Calculated properties

| Compound | Case | Theory | Remark | Core-level Co 2p3/2 binding energy (from the Fermi level, calibrated to one measured line) [eV] |
|---|---|---|---|---|
| Co(0001) (clean surface) | surface Co atom (bonded to 9 Co, and to N of the adsorbate; 0.4 Å above the adsorbate-free surface's top heavy atom) beside intact adsorbed SiMe3(NMe2), areal coverage of 1.19 per square nanometer | RPBE ΔSCF on r2SCAN+rVV10 geometries | its lab check passed, but had no case like this; its calibration, in a metal, may not carry over; about the mean of a spin-split line | 778.08 |